{"formula": "amorphous HfO₂ surface bearing 6.7 OH groups per nm²", "case": "reaction O-H* + Hf(NMe2)4 → O-Hf(NMe2)3* + HNMe2 (Hf(NMe2)4 = tetrakis(dimethylamido)hafnium) at a full inhibitor layer of 1-hexyne (bound by BuCCH + OH* → C6H9* + H2O; 5.0 per nm²), 10 Pa gas pressure, 1.19 nm² cell", "xc": "transition-state theory on ωB97M-V//r2SCAN+rVV10", "remark": "not checked against measurements; from a constrained structure, not a true saddle; one patch of a glass that a learned potential made; the final products' energy is unknown; with estimated vibrations", "log10 of the site-normalised net rate (s⁻¹) at 150 °C, parallel reactions not considered": -58.0, "log10 of the site-normalised net rate (s⁻¹) at 250 °C, parallel reactions not considered": -47.9, "log10 of the site-normalised net rate (s⁻¹) at 350 °C, parallel reactions not considered": -41.1}